Calculated properties

Task: estimate the r2SCAN+rVV10 result for Cs7Fe4S8 (space group Cc, #9).
Answer: single-crystal elastic constant C44 5.6 GPa, single-crystal elastic constant C55 11.1 GPa, single-crystal elastic constant C66 5.5 GPa, single-crystal elastic constant C15 3.8 GPa, single-crystal elastic constant C25 0.0 GPa and single-crystal elastic constant C35 -4.0 GPa

Q: What does DFT-r2SCAN give for SrGa2B2O7 (space group Cmcm, #63)?
A: The single-crystal elastic constant C44 is 21.2 GPa, the single-crystal elastic constant C55 is 22.0 GPa and the single-crystal elastic constant C66 is 75.7 GPa.